Simulation summary

Calculations on NbPd2Al [P4/mmm] with hybrid DFT (HSE06) yield a bulk modulus B of 189 GPa.
Calculations on MgSnS2 [R-3m] (at 2 GPa) with DFT (r2SCAN) yield a lattice parameter along the a axis of 3.841 Å, a unit cell dimension c of 38.72 Å, a ρ_calc of 4.172 g/cm³, an average nearest-neighbor distance of 2.708 Å and an average distance from the S site to its 6 nearest neighbors of 2.746 Å.
Calculations on IrNi₇Ta₄ [C2/m] with DFT-PBEsol yield a formation energy per atom of -0.24 eV atom⁻¹.
Calculations on As₂BeSn [I4̄2d] (using the BeSnP₂ cell parameters) with hybrid DFT (HSE06) yield a calculated smallest valence-to-conduction band gap at the same k-point of 1.270 eV.
With DFT-PBEsol, we obtain for Cl₅IIn₄Na₂ [C2/m] a calculated electronic band gap of 1.45 eV.
With HSE03+SOC, we obtain for AlNbNiRu [I4̄m2] (at 4 GPa) a calculated electronic band gap of 0.00 eV.
With SevenNet-0 (machine-learned potential), we obtain for LaNbO₆SrZn [P1] a G_VRH of 44.94 GPa, a Young's modulus (Voigt–Reuss–Hill average) of 120.8 GPa, a Poisson's ratio νH in the Hill approximation of 0.345, a longitudinal acoustic velocity (polycrystalline average) of 5.616 km s⁻¹, a transverse wave speed cT in a polycrystalline solid of 2.734 km s⁻¹ and a ΘD (elastic) of 386.2 K.
Calculations on ClFILa [R3m] (-1.5% (0001) biaxial strain) with PET-MAD-S 1.6+D3(BJ) (machine-learned potential) yield a lowest zone-centre optic mode frequency (negative when imaginary) of 78.17 cm⁻¹.
Calculations on InMn₂Rh [F4̄3m] with PET-OMat-S (machine-learned potential) (remark: not the ground state) yield an average volume per atom of 15.6 Å³/atom.
With DFT (r2SCAN), we obtain for As₃Ga₃InSb [Amm2] an average volume per atom of 25.6 Å³/atom.
With DFT-PBEsol, we obtain for HgNa₂S₃SiTe [Cm] an electron band mass of 0.20 m0.
Calculations on beta-NaFeO2-type magnesium silicon nitride with DFT (LDA) yield an average volume per atom of 10.4 Å³/atom.